Calculated properties

| crystal | symmetry | case | measured | functional | result |
|---|---|---|---|---|---|
| HfTiO4 | P2/c | (001) surface, 7.6 Å film | - | PBEsol | electron affinity 3.8 eV |
| Li2TaNbO6 | R-3 | (11-20) surface, 5.2 Å film | - | HSE06@PBE | electron affinity 2.7 eV |
| GaAlO3 | R-3 | (10-11) surface, 8.1 Å film | - | MS2 | IP 7.4 eV |
| rhombohedral Na₂TaNbO₆ | R3 | - | - | PBE | transverse acoustic velocity vT in polycrystalline form 2.718 km/s; Debye temperature from elastic constants 380.9 K |
| monoclinic InGaSeTe | Cm | - | - | PBE+D3(BJ) | average interlayer distance d 8.531 Å |
| tetragonal AlSc₂N₃ | I4/mmm | (001) slab, 19.6 Å slab | - | PBE | computed Eg^dir 0.175 eV |
| cubic Si₄GeC₃ | P-43m | H on the C site, 1 out of 12 | - | PBEsol | DOS within ~0.4 eV of EF 0.070 states/eV per atom |
| L10 iron palladium | P4/mmm | (110) slab, 9.4 Å slab | - | MEAM (force field) | surface energy σ 2.1 J m-2 |
| orthorhombic Hg₂ZnTe₃ | Imm2 | (010) slab, 6.9 Å slab | - | Stillinger-Weber (force field) | surface energy σ 0.4 J m-2 |
| orthorhombic PdNi₃ | Pmmm | - | - | PBEsol | VRH Poisson's ratio 0.321; isotropic aggregate VP 5.724 km/s; transverse acoustic velocity vT in polycrystalline form 2.937 km/s; Debye temperature from elastic constants 433.5 K |
| zincblende tin carbide | F-43m | - | - | HSE06@PBE | computed band gap 1.6 eV |
| trigonal Fe₂PtNi₉ | P-3m1 | (0001) slab, 12.4 Å slab | - | SevenNet-0 (machine-learned potential) | surface energy σ 1.9 J m-2 |
| YScInGaN4 | P2/m | - | - | LDA | electron effective mass 0.47 m₀ |
| Hf2Zr2C3N | R-3m | (11-20) surface, 6.5 Å film | - | r2SCAN+rVV10 | vacuum work function 3.2 eV |
| AlGaTe2 | - | sheet | - | SCAN | IP 5.1 eV |
| rocksalt calcium oxide | - | (110) slab, 5.1 Å slab | bulk CaO (Fm-3m): band gap 7.0 eV | PBE | computed band gap 1.4 eV |